Computed values

Calculations on the gas-phase dissociation Si(OH)(OEt)3⁺ → Si(OEt)3 + OH⁺ with ωB97M-V//ωB97X-D3(BJ) (remark: not checked against measurements) yield an energy of dissociation at 0 K of 9.51 eV.